SiCl4 adsorbed on fluorinated anatase TiO2(001), with 4.7 terminal F per nm², molecular adsorption, coverage 0.78 nm⁻²; RPBE-D3//r²SCAN+rVV10 (remark: not checked against measurements; the real surface's reconstruction is left out); adsorption energy E_ads (negative = exothermic) -0.41 eV
homogeneous gas reaction in which YCl3 and Al(CH3)3 swap ligands to yield Y(CH3)Cl2 and Al(CH3)2Cl; CCSD(T)//ωB97X-D3(BJ) (remark: not checked against measurements); ΔH_r(T = 298 K) 64.3 kJ mol⁻¹
tellurium-doped germanium (Fd-3m) with a substitutional dopant concentration of 2.0×10²⁰ cm⁻³ (0.463 at.%), periodic dopants in charge state q = 0, undoped lattice parameters from r2SCAN, w/o SOC, CB edge taken as E_c(L); LAK on r²SCAN geometries (remark: not checked against measurements; its carriers are neither clearly free nor bound); shift of the valence band maximum on doping, referenced to the host atomic cores -0.028 eV; retained spectral weight at the valence band maximum (VBM) 99 %; Te contribution to the valence band maximum 0.6 %; VBM spin splitting (minority − majority) 0.001 eV; conduction-band shift ΔE_c relative to the undoped crystal, aligned at the host cores -0.058 eV; remaining spectral weight at the bottom of the conduction band 90 %
gaseous InMe3(PMe3)⁺, doublet, cation of: trimethyl(trimethylphosphine)indium; ωB97X-D3(BJ); ZPE 5.983 eV
amorphous InGaZnO4 of low density (5.24 g/cm³), O atom (bonded to 1 In, 1 Ga and 1 Zn; 3.82 Å from the defect) at interstitial H (charge +1; as a hydroxyl; nearest metals Zn at 2.4 Å, In at 2.5 Å, In at 2.7 Å, In at 2.7 Å and Zn at 3.6 Å); r²SCAN (remark: such values missed their lab check; a learned potential made the glass); oxygen-17 quadrupolar coupling C_Q 4.16 MHz; quadrupole asymmetry parameter η 0.29
H_i in a-In-Ga-Zn-O (In:Ga:Zn = 1:3:6), E_F at CBM, ½H2 as reference state, 154-atom structure no. 6; HSE (remark: a learned potential made the glass; the activation energy is too high, to judge by measurements); E_f + E_m (lowest formation energy, long-range migration barrier), q = +1 0.45 eV
wurtzite GaN co-doped with Zn (8.33% of cation sites) and Hf (8.33% of cation sites), fully relaxed, one Ga40Zn4Hf4N48 SQS, lowest unconstrained polarization switching pathway found for 48 f.u.; r²SCAN+rVV10; transition-state volume per cation 23.82 Å³; saddle-point c/a ratio 1.624; computed band-gap energy (at the transition state) 1.88 eV
gaseous GaF2(NCMe), name: (acetonitrile)difluorogallium; ωB97M-V//ωB97X-D3(BJ) (remark: not checked against measurements); adiabatic electron affinity (optimised anion fragmented but still loosely held together) 2.96 eV
Al–F bond-breaking reaction of AlF2(H2O)3-F with HF in water, extra explicit waters: 3, etchant: 1 M, path: new group binds to the metal first; DLPNO-CCSD(T)/CBS//B3LYP-D4 plus ωB97M-V/SMD solvation (remark: this method missed its lab check; ωB97M-V's barriers on metals are below measured ones); Δ‡G at 25 °C (greatest increase from the reactants or any preceding local minimum) 29.1 kJ mol⁻¹; log10(k_Eyring/s⁻¹) per bond at 25 °C with 1 mol/L etchant 7.7
sublimation 1/4 Zn4(dmae)4(Me)4(s) → ZnC5H13NO(g), molecular crystal in the P42/n structure, primitive cell of 2 formula units; rev-vdW-DF2 (remark: this method missed its lab check on differences between like compounds; probably too high, as the crystal has no thermal expansion or disorder); entropy change from crystal to vapour at 298 K and a pressure of 1 bar 207 J/(mol K)
H_i in a-In-Ga-Zn-O (In:Ga:Zn = 1:4:1); DD-PBE0 + transition-state theory with r²SCAN prefactors (remark: a learned potential made the glass; the activation energy is too high, to judge by measurements); sample-to-sample standard deviation of the diffusion activation energy, charge +1, 100–400 °C 0.15 eV
RuSb [Pnma]; r²SCAN (remark: not checked against measurements); Ru s contribution to the projected density of states at the Fermi level 1 %; Ru p contribution to the projected density of states at the Fermi level 2 %; Ru d-state weight in the summed PDOS at E_F 80 %; Sb s contribution to the projected density of states at the Fermi level 2 %; Sb p contribution to the projected density of states at the Fermi level 14 %; Sb d-state weight in the summed PDOS at E_F 1 %
gaseous Al(CF3)Cl2, name: dichloro(trifluoromethyl)aluminium; PBE0-D3(BJ)//ωB97X-D3(BJ); ionisation energy (vertical) 11.47 eV; adiabatic IE 10.34 eV
2H-MoSe2 (P63/mmc) with 12.5% of the Mo atoms replaced by Re (2.0×10²¹ cm⁻³), layered bulk, neutral dopants in a periodic supercell, undoped r2SCAN+rVV10 lattice parameters, without SOC; LAK on r²SCAN+rVV10 geometries (remark: not checked against measurements; the band is ill-defined at some k-points); ratio of doped to pristine band group velocity at the Fermi level, with supercell folding corrected for 1.05; unfolded spectral weight at the Fermi level 90 %; fraction of the band's weight on rhenium at the Fermi surface 18 %; pre-doping band weight on the replaced atom at E_F 9.9 %
titanium disilicide [Fddd], Au_{Si}; r²SCAN (remark: not checked against measurements); Au impurity formation energy, referenced to bulk Au and bulk Si 1.75 eV
individual Ru atom on the (110) surface of Mo; GGA-PBEsol (remark: the same calculation in r2SCAN+rVV10 missed its lab check on metal adatoms); E_b of the adatom relative to the free atom (negative = bound) -7.210 eV
amorphous MoO3 with 4.1 OH per nm² (a model of molybdenum's native oxide), reaction O-H* + HfCp2Cl2 → O-Hf(C5H5)Cl2* + CpH (HfCp2Cl2 = dichlorobis(cyclopentadienyl)hafnium), 1.46 nm² cell; rev-vdW-DF2//r²SCAN+rVV10 (remark: not checked against measurements; includes a surface proton's move; one patch of a glass that a learned potential made); E(separated products) − E(separated reactants) -0.57 eV
gaseous IrF3(OH), name: trifluoro(hydroxo)iridium; ωB97X-D3(BJ); ZPE 0.563 eV; lowest normal-mode frequency (harmonic) 141 cm^-1; maximum harmonic vibrational wavenumber 3819 cm^-1
F solute atom at a CSL interface of Rh(111) and Ti(0001), solute coverage 1 atom per 1.00 nm², 16:13 coincidence cell, 13.9° rotation, Ti strained 1.6% and 1.6%; GGA-PBEsol (remark: the same calculation in r2SCAN missed its lab check; an idealized interface, with no sites tried inside the Ti; a lower structure may exist; the conductor would break within itself first); Rice-Wang change in work of separation per solute atom, solute on the Rh fracture surface (negative if embrittling) 0.69 eV
diamond-cubic germanium [Fd-3m], H_{Ge}, q = -3, H relaxed off-site to a vacancy–interstitial-like geometry, no electron–phonon scattering, defect density 1e20 cm⁻³, T = 300 K, relaxation time approximation; r²SCAN + T-matrix and Boltzmann transport (remark: this method missed its lab check on dopants that give free carriers; rough, as its electronic state depends on the k-points; rough, as an atom is too loosely held to be harmonic; sensitive to a small gap between the defect's levels); phonon frequency at 50% cumulative lattice thermal conductivity 0.85 THz; phonon mean-free-path threshold below which 50% of heat conduction occurs 570 nm
CH3C(O)2CHC(CH3)O(ads) on Ru(10-11); RPBE//rev-vdW-DF2 (remark: the same calculation in rev-vdW-DF2 missed its lab check); E_form (ref. CH4(g), H2O(g), H2(g)) 6.33 eV
m-hafnium dioxide, Mg_{Hf}, defects of charge -2 at 1×10²⁰ cm⁻³, no scattering by free electrons or holes, mean over crystal directions; r²SCAN + T-matrix and Boltzmann transport (remark: this method missed its lab check on dopants that give free carriers; the defect's scattering is probably a little low; the host's anharmonic force constants fit less well than usual); k_L (T = 300 K, boundary scattering length 20 nm) 4.75 W/mK; k_L (T = 300 K, boundary scattering length 100 nm) 7.09 W/mK; k_L (T = 300 K, boundary scattering length 1000 nm) 9.71 W/mK
reaction 13/2 Mo(s) + CH3CH(CH3)OH(g) → 3 Mo2C(s) + 1/2 MoO2(s) + 4 H2(g); optB88-vdW//rev-vdW-DF2 (remark: not checked against measurements); ΔE_elec of reaction -1.47 eV; Gibbs reaction energy at 200 °C, all gases at 1 bar each -3.83 eV; Gibbs reaction energy at 300 °C, all gases at 1 bar each -4.13 eV; Gibbs reaction energy at 400 °C, all gases at 1 bar each -4.45 eV
gas-phase electron-impact dissociative ionization Si(O)H(OH) + e⁻ → O⁺ + SiH(OH) + 2e⁻; ωB97M-V//ωB97X-D3(BJ) (remark: not checked against measurements); thermochemical threshold at 0 K 20.00 eV
Ge_2O≡Ge dangling bond near the Ge(001)/Al2O3 interface, depth 0.8 Å in the Ge, upper (001) face against Al2O3, interface 1; HSE (remark: one site in one model; one charge is only metastable; this method failed its lab check on Si and SiC); vertical (Franck–Condon) transition level from charge state +1 to 0, above E_V of Ge 0.05 eV; reorganization energy in the final charge state, q = +1 → 0 0.40 eV; ΔQ between the relaxed geometries of charge states +1 and 0 3.9 amu^½ Å
polar orthorhombic (space group No. 29) ZrO2 with Sn on 3.12% of cation sites and uncompensated V_O on 1.56% of the O sublattice, stress-free, one Zr31SnO63 SQS, monodomain, 1 = long axis, 3 = polarization direction with fluorite as the nonpolar reference; GGA-PBEsol (remark: not checked against measurements); piezoelectric strain coefficient d33 -2.0 pm/V; piezoelectric strain coefficient d31 -2.5 pm/V; piezoelectric strain coefficient d32 -3.8 pm/V; piezoelectric strain coefficient d15 -3.6 pm/V; piezoelectric strain coefficient d24 10.0 pm/V; effective d33,f of a film clamped by its substrate, along c -4.04 pm/V
the gas-phase silylation RhCl(PF3)2 + Si2H6 → Rh(SiH3)(PF3)2 + SiH3Cl; PBE0-D3(BJ)//ωB97X-D3(BJ) (remark: not checked against measurements); ΔH_r(T = 298 K) -42.9 kJ mol⁻¹
(101)-oriented α-cristobalite SiO2 with a single-silanol surface concentration of 4.9 × 10¹⁴ cm⁻², N atom (in C6H18HfN3; bonded to 2 C and Hf; one of 2 alike) of the adsorbed product of the step O-Hf(NEtMe)3* + NH3 → O-Hf(NH2)(NEtMe)2* + HNEtMe (earlier: Hf(NEtMe)4 binds at O-H and loses NEtMe as HNEtMe), surface concentration Γ = 0.61 nm⁻²; r²SCAN ΔSCF on r²SCAN+rVV10 geometries (remark: its lab check passed, but had no case like this; the product may have lower forms); E_B(N 1s) (adsorbate-free surface E_vac = 0, calibrated to one experimental line) 402.84 eV
a regular Zn-O bond near the interface of amorphous Al2O3 on amorphous InGaZn4O7, 0.2 Å into the amorphous Al2O3 from interface 1, total charge 0, reaction: Zn-O + H2O → Zn-OH + H-O; RPBE (remark: one path at one site in one model; not checked against measurements); energy change from the isolated neutral site and gaseous H2O to the initial state 1.34 eV; apparent activation energy relative to the separated neutral site and gas-phase H2O 2.85 eV; FS energy referenced to the separated reactants, neutral site and gas-phase H2O 1.48 eV
AlIr [Pm-3m], randomly placed interstitial N atoms, 6.1 per 100 host sites, initial site from a DFT search; GGA-PBEsol (remark: the interstitials may not be on their most stable site; many interstitials left their starting site; a cell changed shape, which a film might not allow; not fully relaxed); shortest N–N distance 2.51 Å; minimum interatomic distance r_min for N-Al pairs 1.79 Å; minimum interatomic distance r_min for N-Ir pairs 1.95 Å; shortest Al–Al distance 2.76 Å; minimum interatomic distance r_min for Al-Ir pairs 2.36 Å; shortest Ir–Ir distance 2.71 Å
a-SiBCN (8 at.% H, Si28B24N54C8H10 supercell), reaction Si-C + H2 → Si-H + H-C of one molecule with one Si-C bond, cleavage of one 1.82 Å bond selected for a low-lying TS, attacked Si coordinated to 3 N and 1 C, departing C to 1 B and 2 Si at 106° and 133° relative to the cleaved bond; r²SCAN+rVV10 (remark: barely checked against measurements; the glass is a bond-switching model; other bonds change too; this glass's gap and easiest reactions may be those of defects; probably about 0.2 eV too low, to judge by coupled cluster on molecules; the attacked bond doesn't fully break); energy barrier relative to the most stable pre-reaction complex at the bond 1.53 eV
single gas-phase pair of neutral K and La atoms, lowest-energy electronic solution found; scalar-relativistic r²SCAN; HOMO eigenvalue at an interatomic distance of 0.6 Å -2.75 eV; HOMO eigenvalue at an interatomic distance of 0.7 Å -4.08 eV; HOMO eigenvalue at an interatomic distance of 0.8 Å -3.94 eV; HOMO eigenvalue at an interatomic distance of 0.9 Å -3.57 eV; HOMO eigenvalue at an interatomic distance of 1 Å -2.69 eV; HOMO eigenvalue at an interatomic distance of 1.1 Å -2.88 eV